Simulation summary

| Crystal | System | Method | Remark | log10 of the first-order rate constant for reaction of the adsorbed species, in s⁻¹, at 250 °C |
|---|---|---|---|---|
| clean tungsten (110) surface | reaction Hf(NMe2)4 → C8H23HfN4* + H* (by C-H scission; Hf(NMe2)4 = tetrakis(dimethylamido)hafnium) at a full inhibitor layer of pyrrole (bound by pyrrole → C4H4N* + ½ H2; 4.7 per nm²), less one molecule per cell,, 1.48 nm² cell, gas at 10 Pa | transition-state theory on rev-vdW-DF2//r2SCAN+rVV10 | not checked against measurements; with estimated vibrations | 3.0 |
| methylated a-SiO2 representing SiOCH, with surface densities of 2.8 nm⁻² for Si-CH3 and 1.4 nm⁻² for OH | reaction C-H* + RuO4 → C-(RuO4·H)* at a full inhibitor layer of (dimethylamino)dimethyl(octyl)silane (bound by SiMe2(nOct)(NMe2) + H* → SiC10H23* + C2H7N; 0.7 per nm²), 1.45 nm² cell, gas at 10 Pa | transition-state theory on rev-vdW-DF2//r2SCAN+rVV10 | not checked against measurements; an unconfirmed saddle; one patch of a glass that a learned potential made; the slab may have a lower form; with estimated vibrations | 1.7 |
| a-Si3N4 with 4.3 NH2/nm² and 4.3 NH/nm² | reaction N-H* + HfI4 → N-HfI3* + HI at a full inhibitor layer of acetylacetone (enol) (bound by Hacac + NH2* → C5H7O2* + NH3; 3.4 per nm²), less one molecule per cell,, 1.16 nm² cell, gas at 10 Pa | transition-state theory on rev-vdW-DF2//r2SCAN+rVV10 | not checked against measurements; from a constrained structure, not a true saddle; its edge-sharing tetrahedra may be unusually reactive; one patch of a glass that a learned potential made; the slab has a lower form; with estimated vibrations | -18.1 |
| clean ruthenium (0001) surface | reaction HfCp(NMe2)3 → Hf(C5H5)(NMe2)2* + NMe2* (HfCp(NMe2)3 = (cyclopentadienyl)tris(dimethylamido)hafnium) at a full inhibitor layer of butanethiol (bound by BuSH → C4H9S* + ½ H2; 5.7 per nm²), less one molecule per cell,, 1.57 nm² cell, gas at 10 Pa | transition-state theory on rev-vdW-DF2//r2SCAN+rVV10 | not checked against measurements; from a constrained structure, not a true saddle; with estimated vibrations | -43.7 |
| amorphous Al2O3 surface bearing 7.2 OH groups per nm² | reaction Mo(MeCp)(CO)2(NO) → Mo(MeCp)(CO)(NO)* + CO (Mo(MeCp)(CO)2(NO) = dicarbonyl(methylcyclopentadienyl)(nitrosyl)molybdenum) at a full inhibitor layer of acetylacetone (enol) (bound by Hacac + OH* → C5H7O2* + H2O; 3.6 per nm²), 1.11 nm² cell, gas at 10 Pa | transition-state theory on rev-vdW-DF2//r2SCAN+rVV10 | not checked against measurements; a surface atom is drawn up, over an unknown barrier; an unconfirmed saddle; one patch of a glass that a learned potential made; the slab has a lower form; with estimated vibrations | -12.9 |
| clean (100)-oriented TiN surface | reaction Ru(dmbd)(CO)3 → Ru(CO)3* + dmbd* (Ru(dmbd)(CO)3 = tricarbonyl(2,3-dimethylbutadiene)ruthenium) at a full inhibitor layer of butylphosphonic acid (bound by BuPO3H2 → PC4H10O3* + ½ H2; 5.6 per nm²), 1.78 nm² cell, gas at 10 Pa | transition-state theory on rev-vdW-DF2//r2SCAN+rVV10 | not checked against measurements; a structure isn't fully relaxed; a surface atom is drawn up, over an unknown barrier; from a constrained structure, not a true saddle; its electronic state is in doubt; the inhibitors move aside, over an unknown barrier; with estimated vibrations | -83.5 |
| clean molybdenum (110) surface | reaction Mo(NtBu)2(NMe2)2 → Mo(NtBu)(NMe2)2* + NtBu* (Mo(NtBu)2(NMe2)2 = bis(tert-butylimido)bis(dimethylamido)molybdenum) at a full inhibitor layer of aniline (bound by aniline → C6H6N* + ½ H2; 2.6 per nm²), 1.54 nm² cell, gas at 10 Pa | transition-state theory on optB88-vdW//r2SCAN+rVV10 | not checked against measurements; from a constrained structure, not a true saddle; its electronic state is in doubt; with estimated vibrations | -59.5 |
| amorphous HfO2 with 6.7 OH per nm² | reaction Ru(tmm)(CO)3 → Ru(tmm)(CO)2* + CO (Ru(tmm)(CO)3 = tricarbonyl(trimethylenemethane)ruthenium) at a full inhibitor layer of acetylacetone (enol) (bound by Hacac + OH* → C5H7O2* + H2O; 3.3 per nm²), less one molecule per cell,, 1.19 nm² cell, gas at 10 Pa | transition-state theory on optB88-vdW//r2SCAN+rVV10 | not checked against measurements; from a constrained structure, not a true saddle; one patch of a glass that a learned potential made; with estimated vibrations | -8.2 |